ZrSn$_3$S$_8$ (space group R$\bar{3}$m, No. 166) by PBEsol => effective mass of electrons 0.43 m_e
cubic calcium fluoride, -1% biaxial strain in the (111) plane by r2SCAN => effective mass of electrons 0.56 m_e
Hf$_4$ZrS$_2$Se$_8$ (space group P3m1, No. 156) by r2SCAN+D3(BJ) => effective mass of electrons 0.54 m_e
Na$_4$Br$_3$Cl (space group Pm$\bar{3}$m, No. 221), at 1.5 GPa by LDA => effective mass of electrons 0.31 m_e
Hf$_3$ZrO$_8$ (space group P1, No. 1), +1.5% biaxial strain in the (001) plane, other dimensions held by SCAN => effective mass of electrons 2.18 m_e
SnSi$_3$C$_4$ (space group Amm2, No. 38), +0.8% uniaxial strain along [100] by LDA => effective mass of electrons 0.29 m_e
MgCd3S2Se2 (space group P3m1) by revPBE => effective mass of electrons 0.13 m_e
LaYLu$_2$O$_6$ (space group Pm, No. 6), +2% uniaxial strain along [100] by r2SCAN => effective mass of electrons 0.63 m_e
Si$_2$N$_2$O (disilicon dinitride oxide) (space group Cmc2$_1$, No. 36), -2% uniaxial strain along [100] by BLYP+D3 => effective mass of electrons 0.50 m_e
Mg$_3$SeTe$_2$ (space group Imm2, No. 44) by GLLB-SC => effective mass of electrons 0.22 m_e
SnGe$_5$S$_3$Se$_3$, two-dimensional structure by PBE (remark: doubtful: the k-points may have missed a band edge, or a crossing of bands) => effective mass of electrons 0.18 m_e
CdZn$_4$Se$_5$ (space group I$\bar{4}$m2, No. 119), +0.75% shear strain between [110] and [001] by PBE => effective mass of electrons 0.08 m_e